Calculated properties

GGA-PBEsol predicts that MgZrZn in No. 129 (under biaxial strain of +1.2% in the (001) plane) has a wavenumber of the lowest-lying optical phonon at the Brillouin zone centre (negative if imaginary) of 71.79 cm-1. GFN1-xTB (tight binding) gives Al4PAs3 in No. 6 a wavenumber of the lowest-lying optical phonon at the Brillouin zone centre (negative if imaginary) of 45.96 cm-1. BEEF-vdW predicts that stannite Cu2ZnSiTe4 in No. 121 (under biaxial strain of +2.4% in the (100) plane) has a wavenumber of the lowest-lying optical phonon at the Brillouin zone centre (negative if imaginary) of 48.16 cm-1. r²SCAN gives PtNiAgAl3 in No. 99 (in the PtNiCuAl3 lattice) a wavenumber of the lowest-lying optical phonon at the Brillouin zone centre (negative if imaginary) of 86.93 cm-1. PET-OMat-S (machine-learned potential) gives In2Al2PSb3 in No. 160 (under biaxial strain of -3% in the (0001) plane) a wavenumber of the lowest-lying optical phonon at the Brillouin zone centre (negative if imaginary) of 25.56 cm-1. HSE gives MoPt2-type VPt2 (under biaxial strain of -1.5% in the (010) plane) a wavenumber of the lowest-lying optical phonon at the Brillouin zone centre (negative if imaginary) of 110.7 cm-1. GGA-PBEsol gives CGe2Si5 in No. 121 (+0.75% shear, axes [110] and [001]) a wavenumber of the lowest-lying optical phonon at the Brillouin zone centre (negative if imaginary) of 136.2 cm-1. SOGGA11 predicts that TiNb6In in No. 200 has a wavenumber of the lowest-lying optical phonon at the Brillouin zone centre (negative if imaginary) of 77.49 cm-1. r²SCAN predicts that RbLiPtF6 in No. 149 has a wavenumber of the lowest-lying optical phonon at the Brillouin zone centre (negative if imaginary) of 62.05 cm-1. PET-MAD-S 1.6+D3(BJ) (machine-learned potential) predicts that Li2AlF5 in No. 123 has a wavenumber of the lowest-lying optical phonon at the Brillouin zone centre (negative if imaginary) of -266.4 cm-1. GGA-PBEsol predicts that RbNa2H3 in No. 71 has a wavenumber of the lowest-lying optical phonon at the Brillouin zone centre (negative if imaginary) of 74.04 cm-1, an orientationally averaged electronic relative permittivity ε_r,∞ of 3.099 and a static refractive index n(0) averaged over directions of 1.760. PET-MAD-S 1.6 (machine-learned potential) gives NaCsTa2S4 in No. 164 a wavenumber of the lowest-lying optical phonon at the Brillouin zone centre (negative if imaginary) of 39.86 cm-1.